DFT results

HoSbTe$_{3}$ [R3m, no. 160] / HSE06 (remark: 4f levels left out) / theoretical smallest direct band-gap energy E$_{g}$,dir 1.15 eV
Sc16Cu32AuGa15 [Im-3m], no spin / r2SCAN / theoretical energy gap 0.00 eV
Sn$_{11}$PtBa$_{4}$O$_{16}$ [Pm, no. 6] / r2SCAN / formation energy -1.75 eV per atom
BaTeSe$_{2}$ [Pm, no. 6] / r²SCAN+rVV10 / theoretical density 5.60 g/cm^3 / energy of cohesion 3.76 eV per atom / electronic DOS g(E$_{F}$) 0.06 per eV per atom
pyrochlore Ta$_{2}$Cd$_{2}$O$_{7}$, zinc interstitial ($\mathrm{Zn_{i}}$) / the study of a defect (r²SCAN, against HSE06's band edges) / defect formation enthalpy at mid-gap E$_{F}$ under the growth conditions most favourable to the defect -0.85 eV / ΔE$_{f}$ of the interstitial (E$_{F}$ at mid-gap, μ of the pure element) -1.34 eV
AlGaMgO$_{4}$ [P4$_{1}$22, no. 91], antisite gallium on the aluminum sublattice (GaAl) / r²SCAN, against HSE06's band edges / donor ionisation energy (E$_{C}$ − E$_{D}$) 4.90 eV / depth of the deepest CTL from the closest band edge 0.69 eV
CeGeO$_{4}$ [I4$_{1}$/amd, no. 141] / HSE06 / theoretical energy gap 3.43 eV
Y$_{2}$TeSe$_{2}$(301) [Pnma, no. 62] / r²SCAN+rVV10 / E$_{surf}$ 0.73 J m-2